| crystal | system | theory | remark | result |
|---|---|---|---|---|
| P at the Σ11 (113)[1-10] symmetric tilt grain boundary in fcc Ir | substituting on the most compressed Ir site, one solute atom per 0.86 nm² | r2SCAN meta-GGA | this method missed its lab check | ΔE$_{seg}$ (bulk Ir substitutional reference, negative = exothermic segregation) -0.07 eV |
| oxygen at the coincidence-lattice interface of iridium (111) with the tantalum-terminated (0001) face of WC-type TaN | one solute atom per 1.02 nm², matched at 16:13 surface cells, rotated by 13.9°, TaN strained by 2.7% and 2.7% | r2SCAN meta-GGA | not checked against measurements; an idealized interface, with no sites tried inside the TaN | ΔE$_{seg}$ for the most stable segregation site, bulk Ir substitutional reference (negative = attractive) -4.53 eV |